GGA-PBEsol predicts that Ga4AlBN6 (space group #8) has a cell parameter a of 11.40 Å, a lattice parameter b of 3.075 Å, a c-axis length of 7.259 Å, a ρ_calc of 5.416 g/cc, an average nearest-neighbor distance of 1.801 Å and an angle β between the conventional lattice vectors a and c of 105.1 deg.